Calculated properties

Tl$_3$SeO$_4$F (I4/mcm, No. 140); DFT (r2SCAN); a-axis lattice constant: 7.547 angstrom; c: 11.83 angstrom; volumetric mass density: 7.640 g/cm^3; mean nearest-neighbor separation: 2.162 angstrom; shortest center-to-vertex distance in the O coordination polyhedron: 1.661 angstrom; distance from O to its farthest first-shell neighbor: 1.661 angstrom
Ni$_3$Fe$_2$VO$_8$ (R$\bar{3}$m, No. 166); PBE+U; a-axis lattice constant: 5.949 angstrom; c: 14.58 angstrom
UFe₅Si₃ (P4/mmm); PBEsol+SOC (remark: doubtful); density of states N(E) averaged over approximately E$_F$ ± 0.2 eV: 0.888 states/eV per atom; highest spin moment of any atom: 2.295 μB; largest magnitude of the atomic orbital moment μ$_L$: 1.510 μB
A15 V3Pt (Pm-3n), +2% biaxial strain in the (001) plane; hybrid DFT (HSE06); computed energy gap: 0.00 eV [experiment: unstrained V3Pt (A15, Pm-3n): band gap = 0 eV (a metal, no gap)]
LiY$_2$RuO$_6$ (C2/m, No. 12); DFT (PBEsol); highest spin moment of any atom: 1.929 μB
HfMoSiC3 (P3m1); SCAN (remark: doubtful: it includes the strain energy of another functional's geometry); ΔH$_f$: 0.03 eV/atom
BaCoGa$_6$ (P4/mmm, No. 123); DFT (r2SCAN); a-axis lattice constant: 4.314 angstrom; c: 8.209 angstrom; volumetric mass density: 6.681 g/cm^3; mean nearest-neighbor separation: 2.628 angstrom; shortest center-to-vertex distance in the Co coordination polyhedron: 2.505 angstrom; distance from Co to its farthest first-shell neighbor: 2.505 angstrom
C$_3$H$_7$PO$_2$ (P$\bar{1}$, No. 2), at 3 GPa; DFT (LDA) (remark: doubtful); conduction-band effective mass: 3.39 m_e
Ca4Ti3O10 (I4/mmm); DFT (r2SCAN); computed minimum direct band gap: 2.750 eV
C$_{14}$H$_{14}$N$_4$O$_6$ (P$\bar{1}$, No. 2); rVV10 (remark: doubtful: the cell isn't fully relaxed); conduction-band effective mass: 4.21 m_e
V$_3$PbC (Cmcm, No. 63); TM; density of states N(E) averaged over approximately E$_F$ ± 0.2 eV: 0.674 states/eV per atom
C$_{14}$H$_{10}$N$_4$O$_4$ (P$\bar{1}$, No. 2), at 0.5 GPa; r2SCAN+D3(BJ)-ATM; computed minimum direct band gap: 2.826 eV
Pd$_2$BiTe (P$\bar{6}$m2, No. 187); MACE-MPA-0 (machine-learned potential); bulk modulus K: 82 GPa
TiMoHfO$_9$ (P4mm, No. 99); DFT (r2SCAN); magnetic moment per atom: 0.33 μB/atom
Mg2CuO2Cl2 (I4/mmm); WC; density of states N(E) averaged over approximately E$_F$ ± 0.2 eV: 0.126 states/eV per atom
TiAsS$_4$ (P2/m, No. 10); HSE06+D3(BJ); density of states N(E) averaged over approximately E$_F$ ± 0.2 eV: 0.220 states/eV per atom
Ag$_7$Cu (Cmmm, No. 65); EAM (force field); bulk modulus K: 111 GPa
RbCoBiCl$_6$ (P312, No. 149), spins ferromagnetic; mTASK (remark: doubtful); directionally averaged hole effective mass (harmonic mean): 4.551 m_e
SnH$_3$Cl (Cmc2$_1$, No. 36), at 1 GPa; DD-RSH-CAM; computed minimum direct band gap: 7.105 eV
In$_5$Ga$_2$N$_7$ (R3m, No. 160); DFT (PBEsol); ΔH$_f$: -0.10 eV/atom
Au$_3$InSn$_2$ (P4mm, No. 99); DFT (LDA); density of states N(E) averaged over approximately E$_F$ ± 0.2 eV: 0.468 states/eV per atom
Lu$_2$Ge$_2$O$_5$ (P$\bar{3}$m1, No. 164); r2SCAN+rVV10; volume per atom: 13.9 A^3/atom
NaYSSe (R3m, No. 160); DFT (r2SCAN); ΔH$_f$: -2.08 eV/atom
Ag$_2$CO$_3$ (P2$_1$/m, No. 11), +1.5% uniaxial strain along [100]; DFT (r2SCAN); distance from C to its farthest first-shell neighbor: 1.301 angstrom; strain averaged over the two transverse directions: -0.337 %
ordered Cu$_5$Al$_{0.5}$In$_{0.5}$ (P$\bar{6}$2m, No. 189), +2% biaxial strain in the (0001) plane; DFT (r2SCAN); ε$_{zz}$ (z normal to the (0001) plane): -1.401 %
In$_6$N$_4$PAs (P3m1, No. 156); SevenNet-0 (machine-learned potential); bulk modulus K: 79 GPa
C12H20CoN2O12 (C2/m); r2SCAN+rVV10; lowest Γ-point phonon frequency excluding acoustic modes (imaginary reported as negative): -295.5 cm-1
MgIn$_2$SiO$_6$ (R$\bar{3}$, No. 148), on the lattice of MgY2SiO6; optB88-vdW; directionally averaged hole effective mass (harmonic mean): 2.218 m_e
K$_3$Ag$_2$AuAs$_2$ (C2/m, No. 12), -1.2% biaxial strain in the (001) plane; PET-OMat-S (machine-learned potential); volume per atom: 28.5 A^3/atom
Cu$_5$Si (C2/m, No. 12); DFT (PBEsol); volume per atom: 11.5 A^3/atom
NbTe$_4$ (P4/mcc, No. 124), +1.5% biaxial strain in the (100) plane, other dimensions held; MACE-MPA-0 (machine-learned potential); E$_{strained}$ − E$_{unstrained}$: 3.979 meV atom⁻¹; average of the two in-plane principal stresses (tension taken as positive): 1.384 GPa
Ce$_2$CoRuSi$_2$ (P$\bar{4}$m2, No. 115); mBEEF; computed energy gap: 0.00 eV